Calculated properties

According to HISS, V_O near the Si<sub>4</sub>O<sub>5</sub>N<sub>2</sub>/Si(001) interface (0.8 Å into the amorphous Si4O5N2 from interface 1, total charge 0, reaction: among the atoms of Si-Si + HF, a step that breaks F-H and forms Si-F and Si-H) (remark: one path at one site in one model; a more direct path may be much lower; an end point may not be fully relaxed; may include a change elsewhere in the stack; the climb out of an intermediate well exceeds this barrier; more than one step, with one saddle converged; not checked against measurements) has a forward barrier of 0.11 eV.

At the r2SCAN+rVV10 on rescaled rev-vdW-DF2 geometries level, scandium incorporated substitutionally at one lattice site 1.9 Å into ferromagnetic cobalt from its (0001) surface (remark: the same calculation in rev-vdW-DF2 missed its lab check on pure metals) shows a substitution energy (Sc taken from solid Sc, Co returned to ferromagnetic solid Co) of 0.48 eV and a segregation energy (from the like site 4.0 Å deep, negative if this site is favored) of -0.07 eV.

At the transition-state theory on rev-vdW-DF2//r2SCAN+rVV10 level, the reaction SbH3(g) → SbH2* + H* (dissociative adsorption) at the two atoms of one dimer (bare Ge and bare Ge) on clean Ge(001)-(2×1) (2.56 nm² slab cell) (remark: r2SCAN+rVV10 missed its lab check on barriers; a barrierless path may exist) shows a log10 of the rate of crossing the barrier in s⁻¹ (from the gas at 1 Torr, per free site, 300 °C) of 2.0, a log10 of the rate of crossing the barrier in s⁻¹ (from the gas at 1 Torr, per free site, 400 °C) of 2.1, a log10 of the rate of crossing the barrier in s⁻¹ (from the gas at 1 Torr, per free site, 500 °C) of 2.1, a log10 of the rate constant of crossing the barrier in s⁻¹ (from the adsorbed state, 300 °C) of 7.2, a log10 of the rate constant of crossing the barrier in s⁻¹ (from the adsorbed state, 400 °C) of 8.0 and a log10 of the rate constant of crossing the barrier in s⁻¹ (from the adsorbed state, 500 °C) of 8.5.

According to HSE06 on r2SCAN geometries, Zn_Si at a Lomer edge dislocation in Si [Fd-3m] (Burgers vector 1/2⟨110⟩, line along ⟨110⟩, glide plane (001), core structure: 5/7 ring, one defect per 15.4 Å of line) (remark: the same calculation in r2SCAN missed its lab check; may be much too strong, as the cell's other dislocations add to the shear; the crystal between the cell's cores is strongly sheared) has a binding energy to the dislocation (positive if they attract, Fermi level 0.23 eV above the valence band) of 1.20 eV and a binding energy to the dislocation (positive if they attract, Fermi level 0.93 eV above the valence band) of 1.36 eV.

At the HSE06 level, B on Ga's site next to Zn on Ga's site in wurtzite GaN [P63mc] (in its lowest form at each charge) (remark: not checked against measurements) shows a relaxation volume (charge -1, Fermi level at the valence band top) of -11.6 Å³, a relaxation volume (charge -1, Fermi level at the conduction band bottom) of -17.7 Å³, a slope of the formation energy with tensile biaxial strain in the (001) plane (charge -1, Fermi level at the valence band top) of 240 meV/%, a slope of the formation energy with tensile strain under uniaxial stress along [100] (charge -1, Fermi level at the valence band top, minimum over orientations) of 68 meV/% and a slope of the formation energy with tensile strain under uniaxial stress along [100] (charge -1, Fermi level at the valence band top, maximum over orientations) of 91 meV/%.

At the harmonic transition-state theory on optB88-vdW//rev-vdW-DF2 level, the reaction AlH3(N(CH3)3)* → AlH2(N(CH3)3)* + H* on Al-terminated Al3Ti(110) precovered with 3.6 N(CH3)2 per nm² (simulation cell of 1.4 nm² in the surface plane) (remark: the same calculation in rev-vdW-DF2 missed its lab check on clean surfaces' barriers; an adsorbed state may be short-lived; it may split as it lands; the layer rearranges into a higher form than its reference, and a lower one may exist; may be too fast, as any rise to the separated fragments isn't counted) shows a log10 of the forward rate constant in s⁻¹ (200 °C) of 5.9, a log10 of the forward rate constant in s⁻¹ (300 °C) of 6.9 and a log10 of the forward rate constant in s⁻¹ (400 °C) of 7.5.

According to DLPNO-CCSD(T)/CBS//B3LYP-D4 plus ωB97M-V/SMD solvation, the wet-etch step in which aqueous F⁻ breaks the Si-Cl bond of Si(SiH<sub>3</sub>)<sub>3</sub>-Cl (a model cluster for silicon previously etched with a halogen) (3 additional explicit H₂O, etchant at 1 mol L⁻¹, associative reaction path) (remark: this method missed its lab check; rough, as its top isn't a saddle) has a Gibbs energy barrier at 25 °C (largest rise from the reactants or any minimum reached first) of 37.7 kJ/mol and a log10 of the Eyring rate per bond in s⁻¹ (25 °C, 1 mol/L of etchant) of 6.2.

At the RPBE//rev-vdW-DF2 level, the reaction Rh(acac)(cod)* → Rh(cod)* + acac* on Rh(211) precovered with 7.9 NH per nm² (1.78 nm² cell, acac: acetylacetonate, cod: 1,5-cyclooctadiene) (remark: any barrier to entering the layer is left out) shows an energy of the transition state relative to the gas-phase reactant of 1.81 eV.